Task: estimate the optB88-vdW//rev-vdW-DF2 result for decomposition of SiCl3OC(CH3)(CHC(CH3)(O))* into SiCl2OC(CH3)(CHC(CH3)(O))* and Cl* on the Ni/Si termination of NiSi(010) (b < a < c axis convention) (remark: not checked against measurements; a lower, chelated state may have been missed).
Answer: reaction energy with each species adsorbed separately -1.04 eV

Task: estimate the DD-PBE0 on HSE06 geometries result for the (C(O) + Si(Hf)) complex in monoclinic hafnium dioxide (charge -1, spin 1/2, on the O site with 4 Hf at a mean 2.20 Å, about C1 symmetry, nucleus: Hf with 6 O at 2.02 to 2.31 Å and 1 C at 2.33 Å, 2.33 Å from the atom with the most spin) (remark: this charge is never the stable one).
Answer: atomic spin population (Voronoi partitioning) 0.018 electrons

Q: What does r²SCAN on HSE06 geometries give for Ca(Ga) in monoclinic gallia (charge 0, spin 1/2, on the Ga site with 6 O at a mean 2.00 Å, about C1 symmetry, nucleus: Ga with 4 O at 1.81 to 1.91 Å, 1.91 Å from the atom with the most spin) (remark: the isotropic part lacks core polarization; in a test radical the isotropic part was over 25% off the all-electron value)?
A: The A_iso(⁶⁹Ga) is -74.2 MHz and the anisotropic part (A∥ − a_iso)/2 of the ⁶⁹Ga hyperfine interaction is 1.52 MHz.

Task: estimate the r²SCAN+rVV10 result for the reaction H2(g) + C2H5* → H* + C2H6(g) (exchange with a surface group; the molecule's H atom bonds to the surface group's C atom, and the rest of the molecule stays on the surface) at a surface Al atom on AlN (10-10) surface, otherwise clean (neighbouring N atom carrying H, lateral cell area 1.23 nm²) (remark: not checked against measurements).
Answer: activation energy from the adsorbed state 0.86 eV, relative energy of the transition state (zero = separated reactants) 0.58 eV and Ea,rev (from adsorbed products) 1.16 eV

Q: What does TASK give for a near-interface indium vacancy in the Al2O3/As-terminated In0.5Ga0.5As(001) stack (5.4 Å deep in In0.5Ga0.5As at the lower interface 2, As-terminated In0.5Ga0.5As(001)/Al2O3, 4 As neighbours) (remark: one site in one model; a metastable level in HSE06; the defect moves or rebonds away from this site; the same calculation in HSE06 missed its lab check)?
A: The +1/0 CTL relative to the In0.5Ga0.5As VBM is 0.24 eV.

Task: estimate the HSE06 on r²SCAN geometries result for an H that isn't a hydroxyl's at an O vacancy holding one H (charge 0; with one electron trapped on metals) in amorphous In-Ga-Zn oxide (In:Ga:Zn = 1:1:2) (remark: not checked against measurements; a learned potential made the glass; such forms are almost never the stable ones; some sites may ionize in a larger cell; some sites have a separate and much higher structure than the next lower charge's).
Answer: isotropic ¹H hfcc, average of the 4 sites where it's bound to 2 Zn 20 MHz

Q: What does LDA give for tetragonal ZrO2:Ca,Ta (P42/nmc, 6.25% Ca and 12.5% Ta relative to all cations) (fully relaxed Zr26Ta4Ca2O64 supercell, one special quasi-random structure) (remark: the same calculation in r2SCAN+rVV10 missed its lab check)?
A: The energy relative to the polar orthorhombic Pca2_1 phase is 7.5 meV per formula unit.

Task: estimate the HSE06 ΔSCF on r²SCAN+rVV10 geometries result for a Br atom (no bond to the surface; accepting 5 H bonds from N) of reacted HBr (split into Br (with no bond to the surface) and H (on N)) on GaN(10-10), with one NH2 on each top Ga and one H on each top N (coverage 1.01 per nm²) (remark: its lab check passed, but had no case like this; other products may be lower).
Answer: BE(Br 3d5/2) relative to E_vac of the surface prior to adsorption (single-line experimental calibration) 71.82 eV

Task: estimate the r²SCAN on HSE06 geometries result for the (Ca(Al) + Zr(Al)) complex in alpha-aluminium oxide (charge +1, spin 1/2, about C1 symmetry, nucleus: Al with 6 O at 1.79 to 2.19 Å, 2.19 Å from the atom with the most spin).
Answer: ²⁷Al CQ -6.82 MHz and atomic spin population (Voronoi partitioning) -0.005 electrons

Task: estimate the HISS result for an O vacancy with added 2 H near the interface of SiO2 on the polar faces of 4H-SiC (3.1 Å into the amorphous SiO2 from interface 1, the Si face, (0001), of 4H-SiC against SiO2) (remark: one site in one model; shallow levels aren't counted; its depth differs with its charge).
Answer: favored charge state with the Fermi energy at the 4H-SiC VBM 2 e and defect charge state with the Fermi level at the conduction band edge of 4H-SiC 0.00 e

Task: estimate the optB88-vdW on rev-vdW-DF2 geometries result for an ordered monolayer of the thiol C10H5F17S (R-SH → RS* + H*, R = 1H,1H,2H,2H-perfluorodecyl, H* on a surface anion) on bare rutile GeO2(110) (grafting density 2.24 molecules/nm², 2 per simulation cell) (remark: this kind of calculation missed its lab check; sensitive to the slab's thickness; such changes were mostly too negative).
Answer: work function change upon coating (vacuum level shift, no band bending) -0.80 eV

Task: estimate the binary-encounter-Bethe (BEB) theory on G0W0 levels//ωB97X-D3(BJ) result for gaseous CFClBrI (name: bromochlorofluoroiodomethane) (remark: not checked against measurements).
Answer: electron-impact ionisation rate coefficient for Maxwellian electrons at kT = 2 eV 4.5e-16 m³/s, electron-impact ionisation rate coefficient for Maxwellian electrons at kT = 3 eV 3.7e-15 m³/s, electron-impact ionisation rate coefficient for Maxwellian electrons at kT = 5 eV 2.3e-14 m³/s and electron-impact ionisation rate coefficient for Maxwellian electrons at kT = 10 eV 1.1e-13 m³/s

Q: What does rev-vdW-DF2 give for surface decomposition of CHCHNH2* to CHCHNH* + H* on the Al termination of Ni2Al3(10-11) (remark: not checked against measurements)?
A: The reaction energy with each species adsorbed separately is -0.63 eV.

Q: What does HSE06 give for W(Al) in rhombohedral lanthanum aluminum oxide (using elemental reference phases for the atomic chemical potentials) (remark: a hybrid suits this metal reservoir poorly; not checked against measurements)?
A: The ΔHf (EF = E_VBM + Eg/2) is 3.71 eV, the most stable charge state with the Fermi level at midgap is 3 e, the defect formation energy at the valence band maximum (q = +3) is -4.51 eV, the defect formation energy at the valence band maximum (q = +2) is -1.55 eV, the defect formation energy at the valence band maximum (q = +1) is 1.95 eV and the defect formation energy at the valence band maximum (q = 0) is 5.99 eV.

Q: What does ωB97M-V/SMD//B3LYP-D4 give for the second transition state in the aqueous oxidation of the Si-Si bond of Si(SiH3)(OH)2-SiH3 (a cluster model of silicon) by HO2⁻ (2 further explicit waters, etchant at 1 mol/L, multistep oxidation; at this point: Si-O forms, Si-Si breaks, O-O breaks and H transfer)?
A: The Si-Si Wiberg bond order (bond to the leaving group) is 0.64, the q_IAO(central Si) is 1.27 e and the intrinsic atomic orbital (IAO) charge of the departing silicon is 0.20 e.

Task: estimate the r²SCAN result for polar orthorhombic (Pca21) ZrO2 with Ti on 12.5% of the cation sites (uniform cation-plane-crossing switching path through Pbcm (oxygen crosses), (111) film, ε_biax = -2%, one quasirandom Zr28Ti4O64 cell) (remark: the same calculation in r2SCAN+rVV10 missed its lab check; real films switch at far lower fields).
Answer: intrinsic Ec from the steepest slope of the path (forward) 11.6 MV/cm and ideal coercive field from the steepest point of the switching energy profile, backward 11.4 MV/cm